BEEF-vdW predicts that MgCd₃SeS₃ [#38] has an electron effective mass of 0.15 m0.
BLYP gives Ge₃SeTe₂ [#71] (remark: doubtful: the gap is so narrow that the bands may be inverted) an electron effective mass of 0.09 m0.
PBEsol gives Pb₆ZnS₂Se₅ [#160] an electron effective mass of 0.77 m0.
PBEsol+D3(BJ) predicts that AgSbO₂ [#15] has an electron effective mass of 0.85 m0.
r²SCAN gives Ra3Sr3S5O [Cm] (remark: doubtful) an electron effective mass of 0.46 m0.
r²SCAN gives BaSbO₃ [#148] an electron effective mass of 0.29 m0.
PBEsol predicts that K₂CdGeCl₆ [#146] has an electron effective mass of 0.41 m0.
r²SCAN gives scandium vanadate [#13] an electron effective mass of 3.31 m0.